## monoclinic WVS4 (C2/m, no. 12)
LDA results
remark: doubtful: it includes the strain energy of another functional's geometry
formation energy: -1.2 eV atom⁻¹

## hexagonal Ni3Mn2Ge (P6_3/mmc, no. 194)
LDA results
electronic density of states near the Fermi level (within about 0.4 eV): 0.815 states/eV per atom
DOS spin polarization near E_F: -31.31 %
maximum atom-resolved spin moment: 3.442 μB

## tetragonal Ag4ScCa2Ge3 (P-4m2, no. 115)
HSE06 results
lowest zone-center optical phonon frequency (negative if imaginary): 51.90 cm-1

## orthorhombic In2Sc3N5 (Immm, no. 71), +3% biaxial strain in the (100) plane
PET-MAD-S 1.6 (machine-learned potential) results
average volume per atom: 12 Å³ per atom